DFT results

BiInSeTe2, sheet; HSE06 (remark: doubtful); electron affinity 4.7 eV
ZrS2, sheet; PBE+rVV10L; electron affinity 5.3 eV
BiSbSTe2, nanosheet; PBE+D3 (remark: doubtful); electron affinity 4.3 eV
MoS2 (molybdenum sulfide), nanosheet, 2L, θ = 180°, S atop Mo; r2SCAN+rVV10; electron affinity 4.3 eV
ZrSSe, sheet, two layers, turned 180°, S over S; HSE06@PBE; electron affinity 4.8 eV
In2TeSe, sheet, two layers, parallel, Se over Te; HSE06 (remark: doubtful); electron affinity 3.9 eV
ordered In0.5Ga0.5Te, nanosheet, double layer, interlayer rotation 180°, Te–Te eclipsed across the interface; PBE+D3(BJ) (remark: doubtful); electron affinity 4.0 eV
InS (indium sulfide), nanosheet, double layer, interlayer rotation 180°, S–S eclipsed across the interface; HSE06@PBE; electron affinity 4.4 eV
BP, nanosheet; r2SCAN+rVV10; electron affinity 4.2 eV
ordered In0.5Ga0.5Se0.5Te0.5, nanosheet, 2L, θ = 180°, Te atop Se; PBE+D3(BJ) (remark: doubtful); electron affinity 4.6 eV
PtSe2 (platinum selenide), nanosheet, bilayer, one layer rotated by 180°, Se over deeper-lying Se; HSE06 (remark: doubtful); electron affinity 4.4 eV
ordered AlTe0.5Se0.5, nanosheet, 2L, θ = 180°, Se atop Te; PBEsol+D3(BJ) (remark: doubtful); electron affinity 3.8 eV
PtSSe, sheet; PBE+D3(BJ) (remark: doubtful); electron affinity 4.8 eV
BiSbSeTe2, nanosheet, two monolayers in the same orientation, tellurium above tellurium; LDA; electron affinity 4.7 eV
WSeTe, nanosheet, 2L, θ = 180°, Se-over-hollow registry; LDA (remark: doubtful); electron affinity 3.4 eV
LuTlPI, nanosheet; rVV10 (remark: doubtful); electron affinity 3.3 eV